DFT results

At the vdW-DF-C09 level, trigonal InGa2As3 (P3m1) (-0.8% biaxial strain in the (10-10) plane) shows a strain energy Es of 1.145 meV per atom and a mean biaxial stress (tension positive) of -0.954 GPa.
According to DFT-PBEsol, monoclinic Sb3Ga3P2As4 (Cm) has a ΔEf of -0.06 eV per atom.
At the DFT (r2SCAN) level, anatase TiO2 (I41/amd) shows a theoretical E_gap of 2.54 eV. Experimentally, TiO2 (I41/amd) has a band gap of 3.2 eV (anatase, bulk value).
According to DFT (r2SCAN), hexagonal Ge3Si3N8 (P-6) (remark: doubtful) has a hole effective mass (harmonic mean over directions) of 4.994 m0.
According to DFT-PBEsol, Zn2SSe (P4/mmm) has a theoretical E_gap of 0.00 eV.
At the DFT-PBEsol level, Cr2VWMn4 (R-3m) shows a volumetric mass density of 10.05 g/cm³, an average nearest-neighbor distance of 2.408 angstrom, an a of 4.023 angstrom, a cell parameter along the c axis of 19.75 angstrom and a mean distance between the chromium site and the 14 closest atoms of 2.629 angstrom.
According to hybrid DFT (HSE06), a sheet of MoS2 (on the lattice of MoSe2) has an E_vac − E_VBM of 6.12 eV.
At the DFT-PBEsol level, cubic BaTiO3 (Pm-3m) (-1.2% uniaxial strain along [110]) shows a theoretical lowest direct bandgap of 1.817 eV. In experiments on unstrained BaTiO3 (Pm-3m), the band gap is 3.41 eV (thermal gap from high-temperature equilibrium conductivity (above 600 C), conductivity minimum vs PO2).
According to HSEsol, orthorhombic Pb3ZrSn2O9 (Pmm2) has a theoretical lowest direct bandgap of 3.355 eV.
According to WC, rhombohedral LuTeF (R-3m) has a C11 of 107.3 GPa, a C12 of 46.01 GPa, a C13 of 30.96 GPa and a C33 of 165.7 GPa.
According to WC, monoclinic Co2AgPd (P2/m) has a DOS within ~0.2 eV of EF of 1.171 states/eV per atom, a Fermi velocity averaged over the Fermi surface of 2.817 10⁵ m/s, a spin polarization ratio near the Fermi energy of -74.33 % and a largest single-site spin moment (m_max) of 1.808 Bohr magnetons.
At the DFT-PBE level, orthorhombic KB2C6 (Amm2) (+0.5% uniaxial strain along [010]) shows a first-shell B bond distance (max.) of 1.538 angstrom and an average strain perpendicular to the loading direction of -0.082 %.
According to DFT-PBEsol, HfW3Mo2N6 (P-3m1) (at 16 GPa) has an a of 2.813 angstrom, a cell parameter along the c axis of 17.05 angstrom, a volumetric mass density of 14.30 g/cm³, an average nearest-neighbor distance of 2.147 angstrom, a shortest bond length from Mo to its first coordination sphere of 2.144 angstrom and a first-shell Mo bond distance (max.) of 2.148 angstrom.
According to vdW-DF2, TiPtTe4 (P2/m) (at 2 GPa) has a DOS within ~0.2 eV of EF of 0.528 states/eV per atom, a spin polarization ratio near the Fermi energy of 25.91 % and a largest single-site spin moment (m_max) of 0.212 Bohr magnetons.
According to PET-MAD-S 1.6 (machine-learned potential), monoclinic W2NbCN2 (Pm) has an atomic volume of 11.2 Å³/atom.
According to DFT (r2SCAN), rhombohedral Sn2ZrTiO6 (R3m) has a ΔEf of -2.58 eV per atom.